## the reaction NH2* + O* → NH* + OH* on Si-terminated hexagonal MoSi2(10-11)
rev-vdW-DF2 results
N-H bond length in the transition state (breaking bond): 2.52 angstrom
length of the forming H-O bond in the transition state: 0.97 angstrom
magnitude of the imaginary frequency at the transition state in the rigid-slab approximation: 313 1/cm
net QTAIM charge on the adsorbate in the transition state: -2.00 e
ZPE difference between transition state and initial state: -0.09 eV